compound; case; theory; remark; O 1s BE (vs. E_vac of the adsorbate-free surface, one-point calibration to experiment) [eV]; O 1s binding energy shift relative to the substrate peak [eV]
α-cristobalite SiO2(101) with 4.9 single silanols per nm²; "surface O atom (bonded to Si, and to Si of the adsorbate; 0.4 Å below the adsorbate-free surface's top heavy atom) beside the adsorbed product of the step O-Si(OEt)3* + H2O → O-Si(OH)(OEt)2* + EtOH (earlier: Si(OEt)4 binds at O-H and loses OEt as EtOH), coverage 0.61 per nm²"; HSE06 ΔSCF on r2SCAN+rVV10 geometries; "its lab check passed, but had no case like this; the product may have lower forms"; 538.06; 0.10